Computed values

According to transition-state theory on r2SCAN+rVV10, the reaction MoOCl4 → MoOCl3* + Cl* on bare (110) face of molybdenum (at a gas pressure of 10 Pa, in a 1.12 nm² simulation cell) (remark: this method missed its lab check on sticking probabilities; a lower, reacted state exists; an upper limit; no saddle was found) has a log10 of the reactive uptake coefficient at 250 °C of 0.0.
According to transition-state theory on optB88-vdW//r2SCAN+rVV10, the reaction PhPO3H2 → C6H6O3P* + H* (by O-H scission, with the H going to the surface's N; PhPO3H2 = phenylphosphonic acid) on clean (100) surface of TiN (at a gas pressure of 10 Pa, in a 1.16 nm² simulation cell) (remark: r2SCAN+rVV10 missed its lab check on sticking probabilities; an upper limit; no saddle was found) has a log10 of the reactive uptake coefficient at 250 °C of 0.0.